DFT results

Compound  Symmetry  Theory  Remark  Result  measured
iron oxyfluoride (FeOF)  Pnma  r²SCAN+U  -  maximum magnetic moment on an individual atom 3.85 μ_B; magnetic polarization J 0.00 T; energy gain of the FM state over the most stable alternative spin configuration -114.7 meV per magnetic atom  FeOF (P42/mnm): ordered moment 4.8 μB (for Fe, 4.2 K)
Ti2W3Al  R-3m  r²SCAN  -  maximum magnetic moment on an individual atom 0.28 μ_B; magnetic polarization J 0.07 T; abs(P(EF)) 26 %; energy gain of the FM state over the most stable alternative spin configuration 4 meV per magnetic atom  -
nickel metasilicate (NiSiO3)  R-3  r²SCAN+U  -  maximum magnetic moment on an individual atom 1.69 μ_B; magnetic polarization J 0.00 T; energy gain of the FM state over the most stable alternative spin configuration -3 meV per magnetic atom  -
Fe2CoNi8  C2/m  r²SCAN  -  maximum magnetic moment on an individual atom 3.07 μ_B; magnetic polarization J 1.30 T; abs(P(EF)) 65 %; energy gain of the FM state over the most stable alternative spin configuration 46 meV per magnetic atom  -
V6B14O25NI  R3  r²SCAN+U  the magnetic order is undecided  maximum magnetic moment on an individual atom 2.26 μ_B; magnetic polarization J 0.46 T  -
Ca4CrV3O12  P-1  r²SCAN+U  -  maximum magnetic moment on an individual atom 2.28 μ_B; magnetic polarization J 0.00 T; energy gain of the FM state over the most stable alternative spin configuration -20 meV per magnetic atom  -
Bi2FeGaO6  Pc  r²SCAN+U  -  maximum magnetic moment on an individual atom 3.90 μ_B; magnetic polarization J 0.00 T; energy gain of the FM state over the most stable alternative spin configuration -153.3 meV per magnetic atom  -
Zr3Mn2Co6GeSb4  R3m  r²SCAN  the magnetic order is undecided  maximum magnetic moment on an individual atom 3.64 μ_B; magnetic polarization J 0.37 T; abs(P(EF)) 32 %; energy gain of the FM state over the most stable alternative spin configuration 0.0 meV per magnetic atom  -
Ac2MnO4  P42/ncm  r²SCAN+U  -  maximum magnetic moment on an individual atom 4.04 μ_B; magnetic polarization J 0.00 T; energy gain of the FM state over the most stable alternative spin configuration -60 meV per magnetic atom  -
Mg2OsTcO6  R3  r²SCAN  -  maximum magnetic moment on an individual atom 1.63 μ_B; magnetic polarization J 0.11 T; abs(P(EF)) 100 %  -
Nb4V2B6C3  C2/m  r²SCAN  -  maximum magnetic moment on an individual atom 0.79 μ_B; magnetic polarization J 0.00 T; abs(P(EF)) 0.00 %; energy gain of the FM state over the most stable alternative spin configuration -26.7 meV per magnetic atom  -
SrMnO2  R-3m  r²SCAN+U  -  maximum magnetic moment on an individual atom 4.35 μ_B; magnetic polarization J 0.00 T; energy gain of the FM state over the most stable alternative spin configuration -2.3 meV per magnetic atom  -